Computed values

## C96H54 model of a-C:H at 36 at% H, reaction C=C + NH3 → C(NH2)-CH of one molecule with one C=C bond, at one 1.35 Å bond picked for a low transition state and for a low product, with the attacked C bonded to 1 H and 2 C, and the double bond's other C to 1 H and 2 C at angles of 118° and 126° to the bond
transition-state theory on r2SCAN+rVV10 results
remark: not checked against measurements; the glass is a bond-switching model; no tunnelling or back reaction
log10 of the prefactor in s⁻¹ (including the zero-point term, 900 °C): 11.4

## a-Ga-Zn-O (cation ratio Ga:Zn = 1:1), O atom (bonded to 1 Ga and 2 Zn; 3.03 Å from the defect) at an O vacancy (charge 0; the missing O was bonded to 2 Ga and 1 Zn; nearest metals Ga at 1.5 Å, Ga at 1.6 Å, Zn at 2.3 Å, Zn at 3.3 Å and Ga at 3.6 Å)
r²SCAN results
remark: such values missed their lab check; a learned potential made the glass
quadrupole coupling C_Q of ¹⁷O: 5.86 MHz
field-gradient asymmetry η: 0.60

## Zr diffusion along the Σ7 (21-30)[0001] symmetric tilt grain boundary in hcp Ru
PBEsol results
remark: the same calculation in r2SCAN missed its lab check
energy of the substitutional Zr above the most stable state of Zr there: 0.00 eV
energy of the pair of substitutional Zr and a vacancy on Ru sites above the most stable state of Zr there: 1.19 eV
energy of the Zr interstitial or interstitialcy above the most stable state of Zr there: 0.99 eV

## ZrB2 (P6/mmm), vacancy-assisted La migration, on the Zr sublattice, in a pair with one Zr vacancy
optB86b-vdW on r2SCAN geometries results
remark: not checked against measurements; activation energies built on it missed their lab check
migration barrier (within the (001) plane): 5.77 eV
upper bound on the migration barrier (in all three dimensions): 9.06 eV
top of the highest hop in which the guest moves (above the lowest guest-vacancy pair): 3.17 eV

## the reaction 1/2 [Al(N(CH3)2)3]2(g) + 1/4 [CuCl]4(g) → Cu(s) + Al(N(CH3)2)2Cl(g) + CH3NCH2(g) + 1/2 H2(g)
rev-vdW-DF2 results
remark: this method missed its lab check, putting depositions too far uphill
electronic reaction energy: 1.13 eV
reaction free energy with each gas at 1 bar (200 °C): -0.45 eV
reaction free energy with each gas at 1 bar (300 °C): -0.74 eV
reaction free energy with each gas at 1 bar (400 °C): -1.03 eV

## otherwise H-passivated (110) surface of Si, band of the scissor of SiH2 bonded to Cl and Si (one mode per cell) at the reacting site before the step SiH2Cl* → SiH* + HCl(g) (at two bonded surface atoms (Si-SiH2Cl and Si-H)), supercell cross-section 1.3 nm²
rev-vdW-DF2 results
remark: not checked against measurements
infrared intensity (per cell, field normal to the surface): 4.5 km/mol

## clean (001) face of TiSi2 in the C54 structure, N atom (bonded to 2 C and Hf, and to Ti of the surface; one of 2 alike) of intact adsorbed Hf(NEtMe)4, coverage = 0.64/nm2
RPBE ΔSCF on r2SCAN+rVV10 geometries results
remark: not checked against measurements; the thin slab distorts; the surface is metastable, as it has a lower form
core-level N 1s binding-energy shift (relative to N bonded to 2 C and Hf in gaseous Hf(NEtMe)4, after adding the adsorbate-free surface's work function): -0.73 eV

## fluorine-on-oxygen substitutional defect in amorphous indium-gallium-zinc oxide (In:Ga:Zn molar ratio of 2:2:1), mean across sites
HSE06 (relaxed in HSE06) + transition-state theory with r2SCAN prefactors results
remark: a learned potential made the glass; not checked against measurements; a lower hop is often missed; one hop doesn't show how mobile it is
log10 of the lowest-barrier hop's rate per second (charge +1, F moves to another place, at 100 °C): -9.2
log10 of the lowest-barrier hop's rate per second (charge +1, F moves to another place, at 250 °C): -2.8
log10 of the lowest-barrier hop's rate per second (charge +1, F moves to another place, at 400 °C): 0.8

## hydrogenated amorphous silicon carbide (SiC:H) with 42% H (modelled as Si40C44H60), reaction Si-CH3 + H2S → Si-SH + CH4 of one molecule with one Si-CH3 bond, at one 1.89 Å bond picked as typical, with the attacked Si bonded to 4 C, and the leaving C to 3 H and 1 Si at angles of 111°, 111° and 112° to the bond
r2SCAN+rVV10 results
remark: barely checked against measurements; the glass is a bond-switching model; probably about 0.2 eV too low, to judge by coupled cluster on molecules
transition-state energy (relative to the free gas and the empty glass): 2.47 eV
activation barrier (from the molecule's lowest state beside the bond): 1.65 eV

## corundum (Al2O3), N(O)-Cu(i) complex, charge -1, spin 1/2, about C1 symmetry, nucleus: O with 4 Al at 1.85 to 2.08 Å, 2.08 Å from the atom with the most spin
HSE06 results
remark: this charge is never the stable one
principal ¹⁷O hyperfine value (smallest in size): -161 MHz
principal ¹⁷O hyperfine value (middle in size): -162 MHz
principal ¹⁷O hyperfine value (largest in size): -205 MHz
core-polarization part of the isotropic ¹⁷O hyperfine coupling: 9.05 MHz

## Al8SbAs7 (F-43m), Fe(Al), ordered alloy, 16e site, first shell of 3 As and 1 Sb atoms, mean neighbour distance 2.49 Å
HSE06 results
remark: this method missed its lab check on levels
zero phonon line (electron capture at charge 0): 0.88 eV
relaxation energy (electron capture at charge 0): 0.10 eV
emission peak if radiative (electron capture at charge 0): 0.79 eV
emission width at 300 K (electron capture at charge 0): 0.17 eV

## hexagonal GaN, Ca(Ga)-Be(i) complex, ground-state configuration in each charge state
DD-r2SCAN results
remark: not checked against measurements
relaxation volume (charge +1, Fermi level at the valence band top): 16.6 Å³
relaxation volume (charge +1, Fermi level at the conduction band bottom): 22.7 Å³
slope of the formation energy with tensile biaxial strain in the (001) plane (charge +1, Fermi level at the valence band top): -359 meV/%
slope of the formation energy with tensile strain under uniaxial stress along [100] (charge +1, Fermi level at the valence band top, minimum over orientations): -141 meV/%
slope of the formation energy with tensile strain under uniaxial stress along [100] (charge +1, Fermi level at the valence band top, maximum over orientations): -81 meV/%

## elementary step CCHCO* + * → CCHC* + O* on Ir(100)
RPBE//rev-vdW-DF2 results
activation barrier from the adsorbed reactant: 1.54 eV

## sinoite (Si2N2O), vanadium atom occupying a Si lattice site, charge +1, atom: Si with 1 O at 1.61 Å and 3 N at 1.71 to 1.76 Å, 3.0 Å from the defect
HSE06 ΔSCF on r2SCAN geometries results
remark: such values missed their lab check; the frozen core may make Si's shifts 10 to 20% too large
core-level Si 2p binding-energy shift (relative to the perfect crystal): 0.82 eV

## V_O+H complex in a-InSiO with In:Si = 14:1
HISS results
remark: a learned potential made the glass; not checked against measurements
standard deviation over sites of the reaction energy per H of filling the vacancy from H2 gas (charge +2 when empty and +1 when filled, Fermi level at the conduction band minimum): 0.28 eV

## monoclinic HfO2, Sc(Hf)-H(i) complex, -1 charge state, S = 1/2, symmetry close to C1
HSE06 results
remark: this charge is never the stable one
net spin on all the H atoms: 0.18 electrons
net spin on all the Hf atoms: 0.50 electrons
net spin on all the O atoms: 0.32 electrons
net spin on all the Sc atoms: 0.01 electrons